Calculated properties

crystal; case; method; remark; ¹⁷⁷Hf isotropic hyperfine parameter a_iso [MHz]; ¹⁷⁷Hf anisotropic hyperfine parameter b (A∥ = a + 2b) [MHz]
monoclinic hafnium oxide; (Nb_{Hf} + Si_{Hf}) complex, charge -1, spin 1, about C1 symmetry, nucleus: Hf with 7 O at 2.04 to 2.27 Å, 3.3 Å from the atom with the most spin; r2SCAN on HSE06 geometries; "hardly checked against measurements for such a metal; the isotropic part lacks core polarization"; 3.48; -0.15